Calculated properties

compound  symmetry  case  functional  remark  result
MnFePt2Ni2  P1  Co substituting for Ni, 1 in 8  r2SCAN  doubtful  near-Fermi-level density of states (DOS, window half-width ≈ 0.4 eV) 0.888 states/eV per atom; degree of spin polarisation around E_F -11.77 %; total magnetic moment per cell 3.672 μB; largest single-site spin moment (m_max) 3.811 μB
Ti4Co7Ge6 (titanium cobalt germanide)  Im-3m  vanadium atom occupying a Ge lattice site, site fraction 1/12  PBEsol  -  near-Fermi-level density of states (DOS, window half-width ≈ 0.4 eV) 0.748 states/eV per atom
PdNiZn5 intermetallic  P4/mmm  Fe atom occupying a Ni lattice site, site fraction 1/4  HSE06  -  near-Fermi-level density of states (DOS, window half-width ≈ 0.4 eV) 0.286 states/eV per atom; degree of spin polarisation around E_F -5.39 %; largest single-site spin moment (m_max) 2.894 μB
Y3RhIn2Al3  P31m  Si substituting for Al, 1 in 9  r2SCAN  -  near-Fermi-level density of states (DOS, window half-width ≈ 0.4 eV) 0.339 states/eV per atom